First-principles data

amorphous InGaZnO4 of low density (4.75 g/cm³), In atom (neighbours O at 2.06, 2.11, 2.13, 2.13 and 2.15 Å; nearest metal Ga at 3.10 Å; 2.54 Å from the defect) at an O vacancy (charge +1; the missing O was bonded to 3 In and 1 Ga; nearest metals In at 2.0 Å, In at 2.3 Å, In at 2.5 Å, Ga at 2.7 Å and Zn at 3.5 Å) by r2SCAN (remark: a learned potential made the glass; this form is never the stable one in HSE06) => l = 0 component of the spin population in the atom's PAW augmentation sphere 0.002 electrons, p spin population ρp inside the atom's PAW sphere 0.000 electrons, local d spin magnetization in the PAW sphere 0.001 electrons